Calculated properties

HSE06 ΔSCF on r2SCAN+rVV10 geometries run on bare amorphous HfO2, O atom (in C5H7O2; bonded to C, and to Hf of the surface; one of 2 alike) of reacted acetylacetone (enol) (split into C5H7O2 (on Hf) and H (on O)), coverage 0.84 per nm² (remark: not checked against measurements; one small patch, and a learned potential made the glass; other products may be lower) finished: O 1s binding energy minus that of O bonded to C in gaseous acetylacetone = 0.41 eV
GGA-PBEsol run on Ti48Si12C40 with an amorphous structure, generated by melt quenching (remark: some light atoms bonded to each other; a learned potential made the glass) finished: shortest Si–Si distance = 2.30 angstrom, shortest Si–C nearest-neighbor distance = 1.82 angstrom, shortest Si–Ti nearest-neighbor distance = 2.42 angstrom, shortest C–C distance = 1.38 angstrom, shortest C–Ti nearest-neighbor distance = 1.95 angstrom, shortest Ti–Ti distance = 2.41 angstrom
LC-ωPBE-D3(BJ)/SMD//B3LYP-D4 run on wet-etch step in which HF and H3O⁺ in water jointly break the Ga-N bond of the GaN cluster model Ga(NH2)2(NH3)-NHGa(NH2)2(NH3), 3 additional explicit water molecules, 1 M preassociated etchant, incoming ligand binds to the metal first (remark: this method missed its lab check; the change with temperature is unreliable; the metal has fewer neighbors than in many solids, so may react far more easily than its film; the metal may hold too few waters; ωB97M-V's barriers on metals are below measured ones; forms with a further bridge, which can be much lower, were left out) finished: per-bond log10 TST rate (rate in s⁻¹) for 1 M preassociated etchant at T = 80 °C = 2.8
HSE06 run on rutile TiO2 (space group P42/mnm), Ni on Ti's site, charge -1, spin 1/2, about C2h symmetry, nucleus: Ni with 6 O at 1.91 to 2.05 Å, part of the defect and with the most spin finished: net unpaired spin inside the atomic Voronoi polyhedron = 0.965 electrons, l = 0 projected spin population in the atom's PAW sphere = 0.006 electrons, p-projected spin magnetization within the atom's PAW sphere = 0.003 electrons, d-projected spin magnetization within the atom's PAW sphere = 0.948 electrons